DFT results

Crystal  Symmetry  Case  Theory  Remark  Result
ScSbSe  P4/nmm  +1.5% uniaxial strain along [001]  GGA-PBEsol  -  density of states within about 0.2 eV of the Fermi level 0.399 states/eV per atom; energy relative to the unstrained cell 1.774 meV/atom; uniaxial stress, positive in tension 1.591 GPa
Cd$_2$B  P-3m1, No. 164  -  r2SCAN meta-GGA  -  density of states within about 0.2 eV of the Fermi level 0.302 states/eV per atom
CuAu$_2$AsS$_4$  I-42m, No. 121  -  r2SCAN+SOC  -  density of states within about 0.2 eV of the Fermi level 0.167 states/eV per atom
Nb$_4$RuAlC$_2$  P-6m2, No. 187  -  GGA-PBEsol  -  density of states within about 0.2 eV of the Fermi level 0.482 states/eV per atom; shear modulus (Hill average) 107.8 GPa; Young's modulus (Hill average) 277.8 GPa; elastic constant C11 369.9 GPa; elastic constant C12 155.0 GPa; elastic constant C13 135.3 GPa
GaB$_3$N$_3$As  R3m, No. 160  -  DFT-LDA  -  density of states within about 0.2 eV of the Fermi level 0.067 states/eV per atom
Ag$_2$PbTe$_3$  Imm2, No. 44  -  HISS  -  density of states within about 0.2 eV of the Fermi level 0.057 states/eV per atom
MgYRh$_4$  F-43m, No. 216  -  r2SCAN+rVV10  -  density of states within about 0.2 eV of the Fermi level 0.736 states/eV per atom
MgScCuPt  P4mm, No. 99  -  r2SCAN meta-GGA  -  density of states within about 0.2 eV of the Fermi level 0.474 states/eV per atom; Drude plasma energy (mean over directions) 6.126 eV; Drude plasma energy (in the basal plane) 5.984 eV; Drude plasma energy (along c) 6.401 eV; resistivity times mean free path, ρλ (mean over directions) 9.875 10⁻¹⁶ Ω m²; resistivity times mean free path, ρλ (in the basal plane) 10.65 10⁻¹⁶ Ω m²
Hf$_3$RuCd$_2$  P4/mmm, No. 123  -  GGA-PBEsol  -  density of states within about 0.2 eV of the Fermi level 0.726 states/eV per atom; shear modulus (Hill average) 48.08 GPa; Young's modulus (Hill average) 128.2 GPa; elastic constant C11 195.3 GPa; elastic constant C12 99.10 GPa; elastic constant C13 110.2 GPa
AgY2  P4/mmm  -  r2SCAN meta-GGA  -  density of states within about 0.2 eV of the Fermi level 1.034 states/eV per atom; Drude plasma energy (mean over directions) 3.559 eV; Drude plasma energy (in the basal plane) 4.097 eV; Drude plasma energy (along c) 2.105 eV; resistivity times mean free path, ρλ (mean over directions) 14.69 10⁻¹⁶ Ω m²; resistivity times mean free path, ρλ (in the basal plane) 11.23 10⁻¹⁶ Ω m²
LaYCu$_2$Al$_6$  Amm2, No. 38  in the unit cell of LaYCu$_2$In$_6$  GGA-PBEsol  -  density of states within about 0.2 eV of the Fermi level 0.295 states/eV per atom
IrPt$_3$  Cmmm, No. 65  -  DFT-LDA  -  density of states within about 0.2 eV of the Fermi level 1.545 states/eV per atom; mean Fermi velocity 3.552 10⁵ m/s
MgScPtAu  F-43m, No. 216  -  HSE06 hybrid DFT  -  density of states within about 0.2 eV of the Fermi level 0.409 states/eV per atom; mean Fermi velocity 9.319 10⁵ m/s
Mo3Cu  Pm-3n  -  AM05  doubtful: the average over energy may be far from the value at the Fermi level itself, and can even change the other way  density of states within about 0.2 eV of the Fermi level 0.773 states/eV per atom
RhIrCu4  P4/mmm  -  r2SCAN meta-GGA  -  density of states within about 0.2 eV of the Fermi level 0.933 states/eV per atom; Drude plasma energy (mean over directions) 5.950 eV; Drude plasma energy (in the basal plane) 6.835 eV; Drude plasma energy (along c) 3.572 eV; resistivity times mean free path, ρλ (mean over directions) 7.620 10⁻¹⁶ Ω m²; resistivity times mean free path, ρλ (in the basal plane) 6.020 10⁻¹⁶ Ω m²
Lu4SnC2As  P-6m2  -  WC  -  density of states within about 0.2 eV of the Fermi level 0.235 states/eV per atom